Simulation summary

## Al2BPAs2 [P3m1], at 6 GPa
revM11 results
calculated smallest direct gap: 5.756 eV